First-principles data

According to optB88-vdW//r2SCAN+rVV10, the reaction [C2H3O2]* + WF6 → F* + [C2H3O2]WF5* at a full inhibitor layer of acetic acid (bound by AcOH → C2H3O2* + ½ H2; 7.4 per nm²) on clean W(110) surface (1.48 nm² surface unit cell) (remark: not checked against measurements; a higher saddle may lie on the way; its electronic state is in doubt) has a transition-state energy (relative to the separated reactants) of 2.33 eV.
According to rev-vdW-DF2//r2SCAN+rVV10, the reaction [C4H9S]* + RuCpEt(CO)2 → Et* + [C4H9S]Ru(C5H5)(CO)2 (RuCpEt(CO)2 = dicarbonyl(cyclopentadienyl)(ethyl)ruthenium) at a full inhibitor layer of butanethiol (bound by BuSH → C4H9S* + ½ H2; 6.1 per nm²), less one molecule per cell, on clean Cu(111) surface (1.48 nm² surface unit cell) (remark: not checked against measurements; from a constrained structure, not a true saddle) has a transition-state energy (relative to the separated reactants) of 4.08 eV and an activation barrier (from the adsorbed state) of 4.54 eV.